Calculated properties

| Compound | Symmetry | System | Theory | Remark | Result |
|---|---|---|---|---|---|
| Cu(NH2) → Cu + NH2 (gas phase) | - | - | r²SCAN-D4//ωB97X-D3(BJ) | not checked against measurements | bond dissociation energy at 0 K 2.57 eV |
| gallium mononitride | - | vacancy-assisted diffusion of substitutional O on N sites, path: the lowest for long-range travel within one plane, charge +2 | r2SCAN meta-GGA | the pair may not be bound; not checked against measurements | activation barrier for hopping 4.01 eV |
| amorphous InGaZnO4 with a low mass density of 5.24 g cm⁻³ | - | Ga atom (neighbours O at 1.86, 1.89 and 1.91 Å; H at 1.63 Å; nearest metal Zn at 2.69 Å; 1.63 Å from the defect) at an O vacancy holding one H (charge -1; as H on metal; the missing O was bonded to 1 In, 1 Ga and 1 Zn; nearest metals In at 1.5 Å, Ga at 1.7 Å, Zn at 1.9 Å, Zn at 3.4 Å and Zn at 3.4 Å) | HSE06 ΔSCF on r²SCAN geometries | not checked against measurements; a learned potential made the glass; metals trap two of the electrons, and in HSE06 such forms are almost never as stable as charge +1; without the cell's charged background, about 0.2 eV higher per unit of positive charge | Ga 2p XPS binding energy shift vs. the mean over Ga atoms in the defect-free film -0.03 eV |
| elemental silicon | - | vacancy (V(Si)), energetically preferred configuration in each charge state | HSE06 hybrid DFT | the spin is unsure | ΔE^f (q = 0, hydrostatic, ΔV/V_0 = -1.5%) -231 meV; ΔE^f (q = 0, hydrostatic, ΔV/V_0 = +1.5%) 198 meV; formation energy shift for q = 0 under -2% in-plane biaxial strain on (001), energetically preferred orientation -965 meV; formation energy shift for q = 0 under +2% in-plane biaxial strain on (001), energetically preferred orientation 68 meV; formation energy at -1% strain under [110] uniaxial stress relative to the unstrained crystal, charge state 0, energetically most favourable orientation -211 meV; formation energy at +1% strain under [110] uniaxial stress relative to the unstrained crystal, charge state 0, energetically most favourable orientation 19 meV |
| Cl_W substitutional defect at the (114) symmetric [1-10]-tilt grain boundary in C11b WSi2 | - | solute on the most highly compressed W site, 0.82 nm² of boundary per solute atom | r2SCAN meta-GGA | not checked against measurements; the solute relaxes over 1 Å off that site | E_seg relative to a substitutional site in bulk WSi2 (negative if bound) -0.60 eV |
| 3C-carborundum | F-43m, No. 216 | substitutional B on the Si site (B(Si)), defect charge -1, carrier-phonon scattering not included | HSE06 (partly with r²SCAN force constants) + T-matrix and Boltzmann transport | the same calculation in r2SCAN missed its lab check on dopants that give free carriers; the defect's scattering is probably a little low | threshold defect concentration (10% decrease in lattice thermal conductivity κ_lat, 300 K) 4.1e+19 cm^-3; threshold defect concentration (50% decrease in lattice thermal conductivity κ_lat, 300 K) 8.2e+20 cm^-3 |
| hydroxylated m-HfO2(-111) slab with 2.3 singly coordinated and 2.3 bridge-bonded OH groups per nm² of surface | - | Br atom (bonded to Hf of the surface; accepting 2 H bonds from O) of reacted HBr (split into Br (on Hf) and H (on O)), at a coverage of 0.76/nm² | r²SCAN ΔSCF on r²SCAN+rVV10 geometries | not checked against measurements; other products may be lower | Br 3d5/2 core-level shift with respect to H-bound Br in gaseous HBr -3.61 eV; ΔBE_initial(Br 3d5/2) vs. Br bonded to H in HBr(g) -1.32 eV; final-state relaxation contribution to the Br 3d5/2 chemical shift from bromine bonded to hydrogen in the free HBr molecule -2.29 eV |
| the gas-phase reaction Al(CH3CH(CH2)CH3)2(N(CH3)2) → Al(CH3CH(CH2)CH2)(CH3CH(CH2)CH3) + HN(CH3)2 | - | - | PBE0-D3(BJ) | not checked against measurements | molar reaction enthalpy at 298 K 186.6 kJ/mol; ΔS_rxn (298 K, 1 bar) 167 J/(mol K) |
| third transition state in the aqueous cleavage of the Si-Ge bond of SiH2(OH)-Ge(SiH3)3 (a cluster model of SiGe) by water | - | 3 further explicit waters, in pure water, associative path; at this point: H transfer | ωB97M-V/SMD//B3LYP-D4 | - | intrinsic atomic orbital (IAO) charge on the Si center 1.39 e; IAO-derived partial atomic charge on the Ge being displaced -0.43 e |
| gas-phase reaction PbH3 → PbH2 + H | - | - | PBE0-D3(BJ) | - | r(Pb-H), leaving ligand, reactant geometry 1.775 angstrom; total Wiberg-Mayer bond order to the leaving ligand 0.95; relaxed bond stiffness (inverse compliance) of the bond being cleaved 178 N/m; sum of Bader atomic charges over the leaving ligand in the reactant -0.25 e; electronic dissociation energy with fragments kept at their geometries in the reactant 173 kJ/mol |
| amorphous SiO2 with 4.1 OH per nm² | - | tetrakis(dimethylamido)hafnium adsorbed on a full inhibitor layer of trimethoxy(propyl)silane (bound by Si(nPr)(OMe)3 + H* → SiC5H13O2* + CH4O; 2.8 per nm²), 1.45 nm² cell | transition-state theory on rev-vdW-DF2//r²SCAN+rVV10 | not checked against measurements; one patch of a glass that a learned potential made; the slab has a lower form; with estimated vibrations | 150 °C rate constant for desorption as the intact molecule, as log10(k/s⁻¹) 12.9 |
| cyclo[C(CH2CH3)CH2CHCHCHCH](ads) on Mo(111) | - | - | r²SCAN+rVV10//rev-vdW-DF2 | the same calculation in rev-vdW-DF2 missed its lab check | energy of formation from CH4(g) and H2(g) 6.16 eV |
| gas-phase ion-pair formation e⁻ + PH2(vinyl) → PH2⁻ + C2H3⁺ + e⁻ | - | - | PBE0-D3(BJ)//ωB97X-D3(BJ) | not checked against measurements | minimum energy thermochemically required for the reaction at 0 K 10.92 eV |
| amorphous Al2O3 with 7.2 OH/nm² | - | reaction [C11H19O2]* + Mo(CO)6 → [C11H19O2]Mo(CO)5* + CO at a full inhibitor layer of 2,2,6,6-tetramethyl-3,5-heptanedione (enol) (bound by Hthd + OH* → C11H19O2* + H2O; 1.8 per nm²), less one molecule per cell,, supercell area 1.11 nm², p_gas = 10 Pa | transition-state theory on r²SCAN+rVV10 | not checked against measurements; one patch of a glass that a learned potential made; the slab has a lower form; with estimated vibrations | common logarithm of the net per-site reaction rate in s⁻¹ at 150 °C, competition from other reactions ignored -15.5; common logarithm of the net per-site reaction rate in s⁻¹ at 250 °C, competition from other reactions ignored -12.7; common logarithm of the net per-site reaction rate in s⁻¹ at 350 °C, competition from other reactions ignored -10.8 |
| gas-phase reaction Zr(OMe)4 + HF → ZrF(OMe)3 + MeOH | - | - | CCSD(T)//PBE0-D3(BJ) | not checked against measurements | enthalpy change of the reaction at 298 K -42.1 kJ/mol |
| gas-phase dissociation InMe(OH)2⁻ → InMe(OH)⁻ + OH | - | - | ωB97M-V//ωB97X-D3(BJ) | not checked against measurements | 0 K dissociation energy 2.86 eV |
| surface reaction Si3H8(a) → SiH3SiHSiH3(a) + H(a) on the Si termination of CoSi2(111) in the presence of 16.1 preadsorbed Si atoms per nm² | - | slab area 1.12 × 10⁻¹⁴ cm² per cell | RPBE//rev-vdW-DF2 | - | reverse barrier height, E_b,rev, from products at infinite separation on the surface 1.53 eV; TS energy vs. gas-phase reactant 0.94 eV |
| adsorbed Al(CH3)3F on the Al-terminated γ-TiAl(110) surface | - | - | rev-vdW-DF2 | - | d_min(F–Al), adsorbate F to surface Al 1.80 angstrom; longest aluminum-carbon bond length in the adsorbate 2.02 angstrom; Al–F bond length in the adsorbate 1.90 angstrom |
| Ge-doped non-polar orthorhombic Hf0.5Zr0.5O2 (Pbcn), Ge on 3.12% of cation sites, 1.56% of O sites vacant and uncompensated | - | zero pressure, one Zr16Hf15GeO63 SQS | r²SCAN+rVV10 | not checked against measurements | total energy relative to the ferroelectric orthorhombic phase (Pca21) 97.3 meV per formula unit |
| tungsten monocarbide | P-6m2, No. 187 | suspended (0001)-oriented film, 1.28 nm in thickness,, 9-atomic-layer slab, W termination on both surfaces, 300 K, current ∥ [11-20] | r2SCAN meta-GGA | not checked against measurements | ballistic conductance per unit width 6.51 G₀/nm; specific ballistic conductance G_b/A 0.394 ×10¹⁵ S/m²; ballistic conductance per area normalized to the bulk value 1.49; conductivity relative to bulk at the same constant relaxation time 1.48 |
| NbPd2 | Immm, No. 71 | (011) single crystal, in-plane transport perpendicular to [100], fully diffuse surface scattering (p = 0) | r²SCAN + a Boltzmann size-effect model | not checked against measurements; its bulk resistivity comes from a calculation that missed its lab check | resistivity of a 5 nm wide square wire at 295 K 47.1 micro-ohm cm; resistivity of a 10 nm wide square wire at 295 K 32.8 micro-ohm cm; resistivity of a 20 nm wide square wire at 295 K 25.5 micro-ohm cm |
| Ca-doped polar orthorhombic ZrO2 (Pca2₁) with Ca on 3.12% of cation sites and charge-compensating vacancies on 1.56% of O sites | - | (111) film, -3% biaxial strain, one Zr31CaO63 SQS, lowest-barrier unconstrained switching path found, 32 f.u. | HSE06 on r²SCAN+rVV10 geometries | not checked against measurements; the path passes a structure below both polar states | ferroelectric switching energy barrier 23.3 meV per formula unit |
| amorphous InGaZnO_x (In/Ga/Zn molar ratio 1/3/6) | - | Zn atom (bonded to 4 O; 3.89 Å from the defect) at an O vacancy (charge +2; the missing O was bonded to 1 In, 1 Ga and 1 Zn; nearest metals Ga at 2.3 Å, Zn at 2.4 Å, In at 2.5 Å, Ga at 2.7 Å and Zn at 3.2 Å) | LAK on r²SCAN geometries | such values missed their lab check; a learned potential made the glass | ⁶⁷Zn C_Q 13.3 MHz |
| β-ZrF4 (-111) surface | - | reaction Zr* + 4 F* + 4 Al(CH3)3(g) → Zr vacancy + Zr(CH3)4(g) + 4 AlF(CH3)2(g) at a top Zr atom (originally bonded to 6 F), periodic surface cell, 1.80 nm² in area | r²SCAN+rVV10 | this method missed its lab check on which materials etch | energy of the overall reaction per atom removed 4.07 eV |